Simulation summary

r2SCAN gives ScAgSn2 in P4/mmm a density of 7.50 g/cm³, an energy above competing phases of 48 meV/atom, a cohesive energy of 3.65 eV/atom and a states at Fermi level of 0.44 per eV per atom.
r2SCAN gives MgB9N in R-3m, No. 166 an electronic permittivity by r2SCAN of 6.92.
r²SCAN+rVV10 predicts that Rb3Ag3Bi2 in R-3m, No. 166 has a computed least direct gap of 1.49 eV and a computed band gap with spin-orbit coupling of 1.09 eV.
r2SCAN gives Ba2Zr7O16 in R-3, No. 148 a density of 5.89 g/cm³, an energy above competing phases of 34 meV/atom and a cohesive energy of 7.22 eV/atom.
r²SCAN+rVV10 gives Ag2HgGeSe2S2 in C2 a shear modulus of 13 GPa and a Young's modulus of 35 GPa.
HSE06 with spin-orbit coupling where it matters, over all directions predicts that beta-SrCN2 in R-3m has a mean electron mass of 0.59 electron masses.
r2SCAN gives FeBi2 in I4/mcm, No. 140 an energy of formation of 0.36 eV per atom.
RPBE predicts that a ScTi3N4(201) slab in Cmmm, No. 65 (remark: on (201), O next to Sc, H to N) has an energy of H2O's fragments side by side in RPBE of -0.50 eV.
r2SCAN predicts that a neutral O vacancy in Ag2Mo2O7 in P-1 has a change of the net moment by a vacancy of 0.00 μB.
DD-r²SCANH with spin-orbit coupling predicts that LiBiSi2O6 in C2/c, No. 15 has a computed band gap of 5.73 eV.
r2SCAN predicts that a dilute Te impurity in Ti2V2C3 in C2/m, No. 12 has a heat of solution of Te on C's site of 5.93 eV, a heat of solution of Te on C's site at saturation of 6.94 eV and a change of volume by one atom of Te on C's site of 16.7 Å³.
r2SCAN gives Ni27Si36N in Cm (no spin) a volume of 12.6 Å³ per atom.
r2SCAN gives CuZnGaSe3 in C222 a density of 5.46 g/cm³, an energy above competing phases of 8 meV/atom and a cohesive energy of 3.29 eV/atom.
r²SCAN+U ΔSCF, scaled to measurement gives Ba3SrTa2O9 in P63/m, No. 176 an estimated energy of Ce³⁺'s lowest 4f-5d absorption of 3.01 eV.
RPA on RPBE's orbitals, for r²SCAN's lowest face predicts that OsPdAl2 in P4/mmm has a surface energy by the RPA of 2.29 J/m².
r2SCAN predicts that Ni3Ge2 in R-3m, No. 166 has a net moment of 0.00 μB per atom.
r2SCAN gives Fe8Ir in I4/mmm a density of 9.73 g/cm³, an energy above competing phases of 5 meV/atom, a cohesive energy of 5.01 eV/atom and a states at Fermi level of 0.67 per eV per atom.
PBEsol predicts that Al2Ge2O7 in C2/c, No. 15 has a bulk modulus of 109 GPa.
BEEF-vdW, on RPBE's structures gives the (010) surface of Hf3Zn11 in Cmmm (slab: large) an adsorption energy of H by BEEF-vdW of 0.27 eV, an adsorption energy of N by BEEF-vdW of -0.30 eV and an adsorption energy of H less that of N by BEEF-vdW of 0.58 eV.
r2SCAN gives MgHf3N4 in R-3m, No. 166 a volume of 11.4 Å³ per atom.
r²SCAN+U predicts that K4CoMo3O12 in P-1 has a density of 3.29 g/cm³ and an energy above competing phases of -1 meV/atom.
r²SCAN+D4 gives TiTaSe4 in P2/m, No. 10 a barrier to sliding of 2.18 meV/Å² and a barrier to sliding, at the harder gap if there are two of 2.18 meV/Å².
first-order quasi-harmonic phonons in HSE06 (with r²SCAN's k-mesh correction) predicts that MgCd2ZnSe4 in I-4 has a volume at 300 K with vibrations by HSE06 of 26.95 Å³ per atom and a share of the positive part of the expansion at 300 K that modes with a negative Grüneisen parameter cancel, by HSE06 of 30 %.
a learned potential, on slabs that it relaxed and DFT didn't predicts that ScNiGa in Pnma, No. 62 has a mean surface energy of the equilibrium shape, from slabs that a learned potential relaxed and DFT didn't of 1.76 J/m², a share of the equilibrium shape on its main form of face, from slabs that a learned potential relaxed and DFT didn't of 30 %, a flatness of the equilibrium shape, from slabs that a learned potential relaxed and DFT didn't of 1.17, an elongation of the equilibrium shape, from slabs that a learned potential relaxed and DFT didn't of 1.02 and a sphericity of the equilibrium shape, from slabs that a learned potential relaxed and DFT didn't of 0.95.